Simulation summary

formula; symmetry; case; theory; cell parameter a [angstrom]; lattice constant c [angstrom]; mass density [g/cm3]; average nearest-neighbor distance ⟨dNN⟩ [angstrom]; smallest first-neighbour distance of sulfur [angstrom]; maximum first-shell S–neighbour separation r_max [angstrom]
VHf2S2Se4; P-3m1, trigonal; uniaxial strain ε = -1.6% along [0001]; r2SCAN+D3(BJ); 3.621; 17.72; 6.501; 2.557; 2.524; 2.524